First-principles data

We ran PBE on the (11-20) facet of ordered Cs₀.₅K₀.₅Br [R-3m, #166] (7.4 Å film) and found that its surface energy per unit area is 0.2 J/m^2.
When the (100) facet of PdCo₂ [Immm, #71] (3.9 Å film) is calculated with MEAM (force field), the surface energy per unit area is 2.2 J/m^2.
We ran PBEsol on the (111) facet of L12-ordered AgAu₃ (7.0 Å film) and found that its surface energy per unit area is 1.1 J/m^2.
When the (001) facet of β-beryllium monoxide (4.0 Å film) is calculated with PBE+D3 (remark: doubtful: it includes the strain energy of another functional's geometry), the surface energy per unit area is 2.2 J/m^2.
When the (11-20) facet of NiAs₂O₆ [P-31m, #162] (4.9 Å film) is calculated with PBE, the surface energy per unit area is 0.9 J/m^2.
When the (11-20) facet of AlIn₂P₃ [P3m1, #156] (6.1 Å film) is calculated with PBEsol, the surface energy per unit area is 0.8 J/m^2.
When the (001) facet of Ta₃Ge₄Si₂ [C222, #21] (13.4 Å film) is calculated with PBEsol, the surface energy per unit area is 2.0 J/m^2.
When the (11-20) facet of ordered Sc₀.₅In₀.₅N [P3m1, #156] (7.1 Å film) is calculated with PW91 (remark: doubtful: it includes the strain energy of another functional's geometry), the surface energy per unit area is 1.4 J/m^2.
In the lab, In (I4/mmm) shows a mean surface energy of 0.6 J/m². We ran PET-OMat-S (machine-learned potential) on the (001) facet of indium metal [Fm-3m, #225] (21.6 Å film) and found that its surface energy per unit area is 0.3 J/m^2.
When the (0001) facet of ordered W₀.₂₅Mo₀.₇₅ [R-3m, #166] (5.4 Å film) is calculated with PBE (remark: doubtful: it includes the strain energy of another functional's geometry), the surface energy per unit area is 3.3 J/m^2.
We ran revPBE+D3(BJ) on the (11-20) facet of SnLi₂N₂ [P-3m1, #164] (4.9 Å film) (remark: doubtful: it includes the strain energy of another functional's geometry) and found that its surface energy per unit area is 2.3 J/m^2.
When the (010) facet of orthorhombic caesium lead bromide [Pnma, #62] (6.8 Å film) is calculated with PET-MAD-S 1.6 (machine-learned potential), the surface energy per unit area is 0.2 J/m^2.